According to r2SCAN+rVV10, a (0001) slab of BaAlSiH (#156) (remark: may be polar) has a γ_surf of 1.09 J/m2.
According to r2SCAN, a (001) slab of Pt2Ge (#62) has a γ_surf of 1.31 J/m2.
At the PBE level, a (103) slab of CsNi2S2 (#139) shows a γ_surf of 0.18 J/m2.
According to PBE, a (311) slab of Ni5S8 (#216) (treated as non-magnetic) has a γ_surf of 0.44 J/m2.
At the r2SCAN level, a (110) slab of Sc3AgO (#221) shows a γ_surf of 1.50 J/m2.
At the r2SCAN+rVV10 level, a (001) slab of CsPd4Al2Te2 (#139) shows a γ_surf of 0.39 J/m2.
At the r2SCAN+rVV10 level, a (11-26) slab of LiTlO2 (#166) shows a γ_surf of 0.81 J/m2.
At the r2SCAN+rVV10 level, the (010) surface of Cs3LuAs2 (Pccm) shows a γ_surf of 0.24 J/m2.
At the r2SCAN+rVV10 level, a (110) slab of Sc3SnB (#221) shows a γ_surf of 1.80 J/m2.
According to r2SCAN, the (110) surface of Er2Pt (Fm-3m) has a γ_surf of 1.16 J/m2.
At the r2SCAN level, the (101) surface of CuZnS2 (P-4m2) shows a γ_surf of 0.60 J/m2.
At the r2SCAN+rVV10 level, a (100) slab of rock-salt LaP shows a γ_surf of 0.81 J/m2.
According to r2SCAN, a (111) slab of ScNi (#221) (treated as non-magnetic) has a γ_surf of 1.66 J/m2.
According to r2SCAN, a (201) slab of BaHo2NiO5 (#127) (treated as non-magnetic) has a γ_surf of 1.69 J/m2.
According to r2SCAN+rVV10, a (013) slab of La2Pt2H (#38) has a γ_surf of 1.06 J/m2.
According to r2SCAN+rVV10, a (10-11) slab of BaGe2H (#156) has a γ_surf of 0.54 J/m2.
According to r2SCAN+rVV10, a (01-1) slab of ZnMo3S4 (#1) has a γ_surf of 0.80 J/m2.
According to vdW-DF-cx, a (010) slab of GaTeCl (#58) has a γ_surf of 0.14 J/m2.
According to PBE, the (221) surface of Pd3Pb (Pm-3m) has a γ_surf of 1.08 J/m2.
According to r2SCAN, a (10-17) slab of Nd3YTi4O14 (#166) has a γ_surf of 1.17 J/m2.
At the r2SCAN+rVV10 level, a (111) slab of K2BaTe2 (#62) shows a γ_surf of 0.41 J/m2.
At the r2SCAN+rVV10 level, a (103) slab of YCuOSe (#129) shows a γ_surf of 0.98 J/m2.
At the r2SCAN level, a (10-12) slab of HoAuSi (#186) shows a γ_surf of 1.25 J/m2.
According to r2SCAN, a (10-17) slab of La2NH (#166) (remark: perhaps lowered by a distortion) has a γ_surf of 0.75 J/m2.